Simulation summary

beta-silicon nitride [P63/m], P atom occupying a Si lattice site, charge -2, spin 1/2, about C1 symmetry, nucleus: Si with 4 N at 1.72 to 1.75 Å, 2.59 Å from the atom with the most spin by PBEsol on HSE06 geometries (remark: this charge is never the stable one; the isotropic part lacks core polarization) -> ²⁹Si isotropic hyperfine coupling constant -15.9 MHz, ²⁹Si dipolar hyperfine coupling T (A∥ = a_iso + 2T) -2.50 MHz
diamond cubic Si [Fd-3m], Ir on Si's site, charge 0, spin 1/2, about C3v symmetry, nucleus: Si with 4 Si at 2.35 to 2.36 Å, 5.86 Å from the atom with the most spin, mean of 3 alike by HSE06 (remark: the isotropic part lacks core polarization) -> ²⁹Si isotropic hyperfine coupling constant -19.7 MHz, ²⁹Si dipolar hyperfine coupling T (A∥ = a_iso + 2T) -3.17 MHz
alpha-quartz silica, vanadium atom occupying a Si lattice site, charge -1, spin 1, about C2 symmetry, nucleus: Si with 4 O at 1.61 to 1.62 Å, 4.39 Å from the atom with the most spin, mean of 2 alike by DD-PBE0 on HSE06 geometries (remark: the isotropic part lacks core polarization) -> ²⁹Si isotropic hyperfine coupling constant -0.12 MHz, ²⁹Si dipolar hyperfine coupling T (A∥ = a_iso + 2T) -0.18 MHz
4H-silicon carbide, vacancy–Cl complex (V_Si–Cl_C), 4H polytype, charge +1, spin 1, on the hexagonal site of Si and the quasi-cubic site of C, about Cs symmetry, nucleus: Si with 4 C at 1.83 to 1.91 Å, 1.83 Å from the atom with the most spin, mean of 4 alike by r2SCAN on HSE06 geometries (remark: the isotropic part lacks core polarization) -> ²⁹Si isotropic hyperfine coupling constant 11.4 MHz, ²⁹Si dipolar hyperfine coupling T (A∥ = a_iso + 2T) -0.47 MHz